First-principles data

| compound | space group | case | theory | result |
|---|---|---|---|---|
| Fe<sub>4</sub>Pd<sub>3</sub>Pt | P4/mmm, No. 123 | - | GGA-PBEsol | phonon-limited resistivity at 300 K along the best direction 3.14 μΩ cm; mean spin polarisation of a current that phonons alone scatter 86 %; size of the mean spin polarisation of a current that phonons alone scatter 86 %; largest spin polarisation along any direction of a current that phonons alone scatter 88 % |
| L12 Ni3Pt | Pm-3m | - | GGA-PBEsol | phonon-limited resistivity at 300 K along the best direction 3.70 μΩ cm; mean spin polarisation of a current that phonons alone scatter 67 %; size of the mean spin polarisation of a current that phonons alone scatter 67 %; largest spin polarisation along any direction of a current that phonons alone scatter 67 % |
| Hf<sub>2</sub>TiN<sub>2</sub> | C2/m, No. 12 | - | r²SCAN | phonon-limited resistivity at 300 K along the best direction 25.85 μΩ cm |
| Nb<sub>3</sub>Ga<sub>2</sub> | P4/mbm, No. 127 | - | GGA-PBEsol | phonon-limited resistivity at 300 K along the best direction 11.39 μΩ cm; ratio of the highest to the lowest resistivity by direction 2.07; phonon-limited resistivity at 77 K by Ziman's formula 2.39 μΩ cm; rise of the phonon-limited resistivity with temperature at 300 K 0.370 % per K; Drude lifetime of the electrons at 300 K 20.2 fs; plasma energy in PBEsol 3.73 eV |
| YCo<sub>2</sub>Si<sub>2</sub> | I4/mmm, No. 139 | - | GGA-PBEsol | phonon-limited resistivity at 300 K along the best direction 9.67 μΩ cm; ratio of the highest to the lowest resistivity by direction 1.80; phonon-limited resistivity at 77 K by Ziman's formula 1.44 μΩ cm; rise of the phonon-limited resistivity with temperature at 300 K 0.399 % per K; Drude lifetime of the electrons at 300 K 22.5 fs; plasma energy in PBEsol 3.98 eV |
| Nd2SbO | P4/nmm | - | r²SCAN | phonon-limited resistivity at 300 K along the best direction 31.39 μΩ cm |
| CaGaN | P4/nmm, No. 129 | spin-orbit: if heavy | r²SCAN | phonon-limited resistivity at 300 K along the best direction 9.92 μΩ cm; ratio of the highest to the lowest resistivity by direction 8.91; phonon-limited resistivity at 77 K by Ziman's formula in r2SCAN, with any correction for spin-orbit coupling 2.31 μΩ cm; rise of the phonon-limited resistivity with temperature at 300 K in r2SCAN, with any correction for spin-orbit coupling 0.376 % per K; Drude lifetime of the electrons at 300 K in r2SCAN, with any correction for spin-orbit coupling 19.5 fs; plasma energy in r2SCAN, with any correction for spin-orbit coupling 4.22 eV |
| Rb<sub>3</sub>Zn<sub>4</sub>As<sub>4</sub>Br | P4/mmm, No. 123 | - | r²SCAN | phonon-limited resistivity at 300 K along the best direction 22.32 μΩ cm; ratio of the highest to the lowest resistivity by direction 1268.59; phonon-limited resistivity at 77 K by Ziman's formula in r2SCAN 6.57 μΩ cm; rise of the phonon-limited resistivity with temperature at 300 K in r2SCAN 0.348 % per K; Drude lifetime of the electrons at 300 K in r2SCAN 12.6 fs; plasma energy in r2SCAN 3.40 eV |
| Fe<sub>3</sub>Co<sub>2</sub> | I4/mmm, No. 139 | - | GGA-PBEsol | phonon-limited resistivity at 300 K along the best direction 2.34 μΩ cm; mean spin polarisation of a current that phonons alone scatter 91 %; size of the mean spin polarisation of a current that phonons alone scatter 91 %; largest spin polarisation along any direction of a current that phonons alone scatter 92 % |
| HoCo2B2 | I4/mmm | - | r²SCAN | phonon-limited resistivity at 300 K along the best direction 9.23 μΩ cm; ratio of the highest to the lowest resistivity by direction 1.58; phonon-limited resistivity at 77 K by Ziman's formula in r2SCAN 1.27 μΩ cm; rise of the phonon-limited resistivity with temperature at 300 K in r2SCAN 0.433 % per K; Drude lifetime of the electrons at 300 K in r2SCAN 19.9 fs; plasma energy in r2SCAN 4.49 eV |
| Mg2Zr7N9 | P-3m1 | - | r²SCAN | phonon-limited resistivity at 300 K along the best direction 31.18 μΩ cm; ratio of the highest to the lowest resistivity by direction 58.45; phonon-limited resistivity at 77 K by Ziman's formula in r2SCAN 4.70 μΩ cm; rise of the phonon-limited resistivity with temperature at 300 K in r2SCAN 0.419 % per K; Drude lifetime of the electrons at 300 K in r2SCAN 4.7 fs; plasma energy in r2SCAN 4.72 eV |
| FeB-type zirconium monosilicide | - | - | r²SCAN | phonon-limited resistivity at 300 K along the best direction 19.03 μΩ cm |